First-principles data

Compound, Space group, System, Method, Remark, Result
FePdSbO6, "P-31c, No. 163", 300 K, r2SCAN+U, -, lattice thermal conductivity κL in the a direction 14 W m⁻¹ K⁻¹; lattice thermal conductivity along the b axis 14 W m⁻¹ K⁻¹; κL along c 10 W m⁻¹ K⁻¹
TiSnO4, "Cm, No. 8", 600 K, r2SCAN meta-GGA, -, lattice thermal conductivity κL in the a direction 4.3 W m⁻¹ K⁻¹; lattice thermal conductivity along the b axis 5.1 W m⁻¹ K⁻¹; κL along c 3.7 W m⁻¹ K⁻¹
α-LiSiON, -, 300 K, r2SCAN meta-GGA, -, lattice thermal conductivity κL in the a direction 24 W m⁻¹ K⁻¹; lattice thermal conductivity along the b axis 13 W m⁻¹ K⁻¹; κL along c 28 W m⁻¹ K⁻¹
SrZrGeO5, "C2/c, No. 15", 300 K, r2SCAN meta-GGA, -, lattice thermal conductivity 2.2 W m⁻¹ K⁻¹; isotopically pure lattice thermal conductivity 2.3 W m⁻¹ K⁻¹; lattice thermal conductivity at a grain size of 100 nm 2.0 W m⁻¹ K⁻¹; lattice component of thermal diffusivity 1.0 mm²/s; CV 2.25 MJ/(m³ K); specific-heat-weighted anharmonic phonon linewidth in percent of frequency 4.3
Mg2SnGeP4, "I-4, No. 82", 300 K, r2SCAN meta-GGA, -, lattice thermal conductivity κL in the a direction 18 W m⁻¹ K⁻¹; lattice thermal conductivity along the b axis 18 W m⁻¹ K⁻¹; κL along c 19 W m⁻¹ K⁻¹
Sr3Al2P4, "Pnnm, No. 58", 600 K, r2SCAN+rVV10, -, lattice thermal conductivity 2.2 W m⁻¹ K⁻¹; isotopically pure lattice thermal conductivity 2.2 W m⁻¹ K⁻¹; lattice thermal conductivity at a grain size of 100 nm 1.7 W m⁻¹ K⁻¹; lattice component of thermal diffusivity 1.4 mm²/s; CV 1.61 MJ/(m³ K); specific-heat-weighted anharmonic phonon linewidth in percent of frequency 3.0
Ca3GeSe4, "Pmm2, No. 25", 300 K, r2SCAN+rVV10, -, lattice thermal conductivity κL in the a direction 3.4 W m⁻¹ K⁻¹; lattice thermal conductivity along the b axis 1.8 W m⁻¹ K⁻¹; κL along c 2.7 W m⁻¹ K⁻¹
Cu2BeGeTe4, "I-4, No. 82", 600 K, r2SCAN+rVV10, -, lattice thermal conductivity 5.5 W m⁻¹ K⁻¹; isotopically pure lattice thermal conductivity 5.6 W m⁻¹ K⁻¹; lattice thermal conductivity at a grain size of 100 nm 2.9 W m⁻¹ K⁻¹; lattice component of thermal diffusivity 3.4 mm²/s; CV 1.61 MJ/(m³ K); specific-heat-weighted anharmonic phonon linewidth in percent of frequency 3.1
CsVI3, "P6_3/mmc, No. 194", 300 K, r2SCAN+U+rVV10, -, lattice thermal conductivity κL in the a direction 0.31 W m⁻¹ K⁻¹; lattice thermal conductivity along the b axis 0.31 W m⁻¹ K⁻¹; κL along c 1.1 W m⁻¹ K⁻¹
La2OTe2, Ibam, at 600 K, r2SCAN+rVV10, -, lattice thermal conductivity κL in the a direction 0.98 W m⁻¹ K⁻¹; lattice thermal conductivity along the b axis 0.93 W m⁻¹ K⁻¹; κL along c 1.8 W m⁻¹ K⁻¹
Rb2Cu2TiS4, P42/mcm, at 300 K, r2SCAN meta-GGA, -, lattice thermal conductivity 1.9 W m⁻¹ K⁻¹; isotopically pure lattice thermal conductivity 2.0 W m⁻¹ K⁻¹; lattice thermal conductivity at a grain size of 100 nm 1.5 W m⁻¹ K⁻¹; lattice component of thermal diffusivity 1.2 mm²/s; CV 1.65 MJ/(m³ K); specific-heat-weighted anharmonic phonon linewidth in percent of frequency 2.5
CuGaAlO4, "P4_122, No. 91", 300 K, r2SCAN meta-GGA, -, lattice thermal conductivity κL in the a direction 16 W m⁻¹ K⁻¹; lattice thermal conductivity along the b axis 16 W m⁻¹ K⁻¹; κL along c 13 W m⁻¹ K⁻¹
MnPtGeO6, "P-31c, No. 163", 300 K, r2SCAN+U, -, lattice thermal conductivity 15 W m⁻¹ K⁻¹; isotopically pure lattice thermal conductivity 15 W m⁻¹ K⁻¹; lattice thermal conductivity at a grain size of 100 nm 9.2 W m⁻¹ K⁻¹; lattice component of thermal diffusivity 4.8 mm²/s; CV 3.05 MJ/(m³ K); specific-heat-weighted anharmonic phonon linewidth in percent of frequency 1.0
SrRu3O9, P21/m, at 300 K, r2SCAN meta-GGA, -, lattice thermal conductivity 6.8 W m⁻¹ K⁻¹; isotopically pure lattice thermal conductivity 6.9 W m⁻¹ K⁻¹; lattice thermal conductivity at a grain size of 100 nm 4.7 W m⁻¹ K⁻¹; lattice component of thermal diffusivity 2.6 mm²/s; CV 2.61 MJ/(m³ K); specific-heat-weighted anharmonic phonon linewidth in percent of frequency 2.1
Ba6PdSe5, "C2/m, No. 12", 300 K, r2SCAN+rVV10, -, lattice thermal conductivity κL in the a direction 4.8 W m⁻¹ K⁻¹; lattice thermal conductivity along the b axis 4.3 W m⁻¹ K⁻¹; κL along c 4.7 W m⁻¹ K⁻¹
Zn2ScSbO6, "R3, No. 146", 600 K, r2SCAN meta-GGA, -, lattice thermal conductivity κL in the a direction 2.5 W m⁻¹ K⁻¹; lattice thermal conductivity along the b axis 2.5 W m⁻¹ K⁻¹; κL along c 2.4 W m⁻¹ K⁻¹
Mg3Ti2O7, "Cmc2_1, No. 36", 600 K, r2SCAN meta-GGA, -, lattice thermal conductivity κL in the a direction 2.6 W m⁻¹ K⁻¹; lattice thermal conductivity along the b axis 2.8 W m⁻¹ K⁻¹; κL along c 2.5 W m⁻¹ K⁻¹
Ca4MgSe5, "R-3m, No. 166", 300 K, r2SCAN+rVV10, -, lattice thermal conductivity κL in the a direction 6.3 W m⁻¹ K⁻¹; lattice thermal conductivity along the b axis 6.3 W m⁻¹ K⁻¹; κL along c 7.2 W m⁻¹ K⁻¹
K2CoS2, Ibam, at 300 K, r2SCAN+rVV10, -, lattice thermal conductivity 1.9 W m⁻¹ K⁻¹; isotopically pure lattice thermal conductivity 1.9 W m⁻¹ K⁻¹; lattice thermal conductivity at a grain size of 100 nm 1.5 W m⁻¹ K⁻¹; lattice component of thermal diffusivity 1.2 mm²/s; CV 1.55 MJ/(m³ K); specific-heat-weighted anharmonic phonon linewidth in percent of frequency 2.8
Ba2MgGa2P4, "C2/m, No. 12", 300 K, r2SCAN meta-GGA, -, lattice thermal conductivity 1.8 W m⁻¹ K⁻¹; isotopically pure lattice thermal conductivity 1.8 W m⁻¹ K⁻¹; lattice thermal conductivity at a grain size of 100 nm 1.3 W m⁻¹ K⁻¹; lattice component of thermal diffusivity 1.1 mm²/s; CV 1.62 MJ/(m³ K); specific-heat-weighted anharmonic phonon linewidth in percent of frequency 4.3
olivine FePO4, Pnma, at 600 K, r2SCAN+U, -, lattice thermal conductivity 4.1 W m⁻¹ K⁻¹; isotopically pure lattice thermal conductivity 4.1 W m⁻¹ K⁻¹; lattice thermal conductivity at a grain size of 100 nm 3.1 W m⁻¹ K⁻¹; lattice component of thermal diffusivity 1.3 mm²/s; CV 3.13 MJ/(m³ K); specific-heat-weighted anharmonic phonon linewidth in percent of frequency 3.6
Cu3NbSeS3, "R3m, No. 160", 300 K, r2SCAN meta-GGA, -, lattice thermal conductivity 4.7 W m⁻¹ K⁻¹; isotopically pure lattice thermal conductivity 4.8 W m⁻¹ K⁻¹; lattice thermal conductivity at a grain size of 100 nm 2.6 W m⁻¹ K⁻¹; lattice component of thermal diffusivity 2.6 mm²/s; CV 1.79 MJ/(m³ K); specific-heat-weighted anharmonic phonon linewidth in percent of frequency 2.3
BaSrCa2Se4, "P2/m, No. 10", 300 K, r2SCAN+rVV10, -, lattice thermal conductivity 5.5 W m⁻¹ K⁻¹; isotopically pure lattice thermal conductivity 5.6 W m⁻¹ K⁻¹; lattice thermal conductivity at a grain size of 100 nm 3.4 W m⁻¹ K⁻¹; lattice component of thermal diffusivity 4.0 mm²/s; CV 1.36 MJ/(m³ K); specific-heat-weighted anharmonic phonon linewidth in percent of frequency 1.0
Mg3FeSi2O8, "Pmc2_1, No. 26", 600 K, r2SCAN+U, -, lattice thermal conductivity 4.0 W m⁻¹ K⁻¹; isotopically pure lattice thermal conductivity 4.0 W m⁻¹ K⁻¹; lattice thermal conductivity at a grain size of 100 nm 3.4 W m⁻¹ K⁻¹; lattice component of thermal diffusivity 1.1 mm²/s; CV 3.50 MJ/(m³ K); specific-heat-weighted anharmonic phonon linewidth in percent of frequency 3.2
NaAlP2S6, "Fdd2, No. 43", 300 K, r2SCAN meta-GGA, -, lattice thermal conductivity 1.9 W m⁻¹ K⁻¹; isotopically pure lattice thermal conductivity 1.9 W m⁻¹ K⁻¹; lattice thermal conductivity at a grain size of 100 nm 1.4 W m⁻¹ K⁻¹; lattice component of thermal diffusivity 1.3 mm²/s; CV 1.48 MJ/(m³ K); specific-heat-weighted anharmonic phonon linewidth in percent of frequency 2.5
SiSeS, "Ima2, No. 46", 600 K, r2SCAN+rVV10, -, lattice thermal conductivity 2.0 W m⁻¹ K⁻¹; isotopically pure lattice thermal conductivity 2.1 W m⁻¹ K⁻¹; lattice thermal conductivity at a grain size of 100 nm 1.7 W m⁻¹ K⁻¹; lattice component of thermal diffusivity 1.4 mm²/s; CV 1.51 MJ/(m³ K); specific-heat-weighted anharmonic phonon linewidth in percent of frequency 4.7
ZnBeS2, "P3m1, No. 156", 300 K, r2SCAN meta-GGA, -, lattice thermal conductivity κL in the a direction 29 W m⁻¹ K⁻¹; lattice thermal conductivity along the b axis 29 W m⁻¹ K⁻¹; κL along c 23 W m⁻¹ K⁻¹
MgGa2SnN4, "I-42m, No. 121", 600 K, r2SCAN meta-GGA, -, lattice thermal conductivity 30 W m⁻¹ K⁻¹; isotopically pure lattice thermal conductivity 31 W m⁻¹ K⁻¹; lattice thermal conductivity at a grain size of 100 nm 13 W m⁻¹ K⁻¹; lattice component of thermal diffusivity 9.9 mm²/s; CV 3.00 MJ/(m³ K); specific-heat-weighted anharmonic phonon linewidth in percent of frequency 0.99
MnInCr4Se8, "F-43m, No. 216", 600 K, r2SCAN meta-GGA, "metallic, and in good metals electrons carry most of the heat; the lattice part leaves out scattering by electrons, so may be too high", lattice thermal conductivity 3.2 W m⁻¹ K⁻¹; isotopically pure lattice thermal conductivity 3.2 W m⁻¹ K⁻¹; lattice thermal conductivity at a grain size of 100 nm 2.2 W m⁻¹ K⁻¹; lattice component of thermal diffusivity 1.8 mm²/s; CV 1.81 MJ/(m³ K); specific-heat-weighted anharmonic phonon linewidth in percent of frequency 1.9
Rb2MnS2, "Ibam, No. 72", 300 K, r2SCAN+rVV10, -, lattice thermal conductivity 1.4 W m⁻¹ K⁻¹; isotopically pure lattice thermal conductivity 1.5 W m⁻¹ K⁻¹; lattice thermal conductivity at a grain size of 100 nm 1.1 W m⁻¹ K⁻¹; lattice component of thermal diffusivity 1.1 mm²/s; CV 1.37 MJ/(m³ K); specific-heat-weighted anharmonic phonon linewidth in percent of frequency 3.3
Mg2MnTe3, "Cc, No. 9", 300 K, r2SCAN+rVV10, -, lattice thermal conductivity 9.5 W m⁻¹ K⁻¹; isotopically pure lattice thermal conductivity 9.7 W m⁻¹ K⁻¹; lattice thermal conductivity at a grain size of 100 nm 4.0 W m⁻¹ K⁻¹; lattice component of thermal diffusivity 7.9 mm²/s; CV 1.20 MJ/(m³ K); specific-heat-weighted anharmonic phonon linewidth in percent of frequency 1.0
Ca2AlSbO6, P21/c, at 600 K, r2SCAN meta-GGA, -, lattice thermal conductivity 4.1 W m⁻¹ K⁻¹; isotopically pure lattice thermal conductivity 4.1 W m⁻¹ K⁻¹; lattice thermal conductivity at a grain size of 100 nm 3.4 W m⁻¹ K⁻¹; lattice component of thermal diffusivity 1.2 mm²/s; CV 3.47 MJ/(m³ K); specific-heat-weighted anharmonic phonon linewidth in percent of frequency 3.9